Simulation summary

SnInRbBr6 (P312) was studied in PBEsol, where its ε∞ (isotropic average) equals 3.566 and its direction-averaged n(0) equals 1.888.
Within r2SCAN, NaRbTeCl6 (P312) (-1.2% uniaxial strain along [1-100]) (remark: without LO-TO splitting) is found to have a highest optical phonon frequency at Γ of 278 1/cm.
ordered LaCN2I0.5Br0.5 (Pm) was studied in PET-OMat-S (machine-learned potential), where its polycrystalline shear wave velocity equals 2.543 km s⁻¹ and its elastic Debye temperature θD equals 321.7 K.
Within PBEsol, Ga2InP2As (I-4m2) (at 2 GPa) is found to have a lowest ω_opt(Γ) (< 0 if imaginary) of 67.43 1/cm, an average lattice thermal conductivity at 300 K of 33.22 W/(m K), a lattice thermal conductivity perpendicular to the c axis at 300 K of 35.77 W/(m K) and a κl,avg (300 K, no isotope scattering) of 33.72 W/(m K).
Within rigid-ion Morse (force field), ordered Mg0.4Zn0.6O (I-4m2) is found to have a lowest ω_opt(Γ) (< 0 if imaginary) of 98.52 1/cm.
Within r2SCAN, In3SbSe2 (I4/mmm) (+2.4% uniaxial strain along [110], other dimensions held) is found to have a density of states within about 0.2 eV of the Fermi energy of 0.298 states/eV per atom, an E_strain of 3.967 meV per atom and a uniaxial stress (tension positive) of 1.921 GPa.
Within mBEEF, ordered AgTe0.5S1.5 (Cc) (remark: doubtful: it includes the strain energy of another functional's geometry) is found to have a formation energy per atom of -0.04 eV atom⁻¹.
Y2InSc3O6 (C2/m) was studied in HISS, where its calculated band gap Eg equals 0.00 eV.